According to HSE06 ΔSCF on r2SCAN geometries, a metal with a share of the trapped electrons at interstitial H (charge -1; with two electrons trapped on metals) in amorphous InGaZnO_x (In/Ga/Zn molar ratio 4/1/1) (remark: not checked against measurements; a learned potential made the glass; without the cell's charged background, about 0.2 eV higher per unit of positive charge; some sites may ionize in a larger cell; some sites aren't minima in HSE06; most sites include a lasting rearrangement of the glass; most sites are probably less stable than at charge +1) has a mean In 3d core-level binding-energy shift over 46 In sites (relative to the In mean in the defect-free film) of -0.32 eV, a minimum In 3d core-level shift (CLS) across 46 In sites, referenced to the mean In binding energy in the defect-free film of -1.06 eV, a maximum ΔE<sub>B</sub>(In 3d) over 46 In-occupied sites, referenced to the mean for In in the defect-free film of 0.64 eV, an In 3d core-level shift (CLS) averaged over the 13 sites with 3 O as bonded neighbours and referenced to the mean In binding energy in the defect-free film of -0.06 eV, an In 3d core-level shift (CLS) averaged over the 23 sites with 4 O as bonded neighbours and referenced to the mean In binding energy in the defect-free film of -0.45 eV and an In 3d core-level shift (CLS) averaged over the 9 sites with 5 O as bonded neighbours and referenced to the mean In binding energy in the defect-free film of -0.40 eV.
According to LAK ΔSCF on r2SCAN geometries, a metal with a share of the trapped electrons at an O vacancy (charge 0) in amorphous InGaZnO_x (In/Ga/Zn molar ratio 3/1/1) (remark: not checked against measurements; a learned potential made the glass; some sites may ionize in a larger cell; some sites aren't minima in HSE06; some sites include a lasting rearrangement of the glass) has an In 3d core-level shift (CLS) averaged over the 8 sites with 5 O as bonded neighbours and referenced to the mean In binding energy in the defect-free film of -0.36 eV.
According to r2SCAN ΔSCF, an In atom (with a share of the trapped electrons; neighbours O at 2.13, 2.14, 2.15 and 2.33 Å; nearest metal In at 2.74 Å; 4.39 Å from the defect) at interstitial H (charge -1; as a hydroxyl; nearest metals Ga at 2.4 Å, In at 2.6 Å, In at 2.7 Å, In at 2.7 Å and In at 3.2 Å) in amorphous In-Ga-Zn oxide (In:Ga:Zn = 10:1:1) (remark: not checked against measurements; a learned potential made the glass; metals trap two of the electrons, and in HSE06 such forms are almost never as stable as charge +1; includes a lasting rearrangement of the glass; without the cell's charged background, about 0.2 eV higher per unit of positive charge) has an In 3d core-level binding energy shift relative to the In average in the defect-free film of -0.31 eV.
At the HSE06 ΔSCF on r2SCAN geometries level, the nearest metal to an H on metal at an O vacancy holding one H (charge +1) in non-crystalline In-Zn oxide of metal composition In:Zn = 2:1 (remark: not checked against measurements; a learned potential made the glass; without the cell's charged background, about 0.2 eV higher per unit of positive charge; some sites aren't minima in HSE06; some sites include a lasting rearrangement of the glass) shows a mean In 3d core-level binding-energy shift over 17 In sites (relative to the In mean in the defect-free film) of 0.08 eV, a minimum In 3d core-level shift (CLS) across 17 In sites, referenced to the mean In binding energy in the defect-free film of -0.43 eV, a maximum ΔE<sub>B</sub>(In 3d) over 17 In-occupied sites, referenced to the mean for In in the defect-free film of 0.60 eV, an In 3d core-level binding energy shift relative to the In average in the defect-free film, averaged over the 12 sites bonded to 4 O and 1 H of 0.18 eV and an In 3d core-level binding energy shift relative to the In average in the defect-free film, averaged over the 5 sites bonded to 5 O and 1 H of -0.14 eV.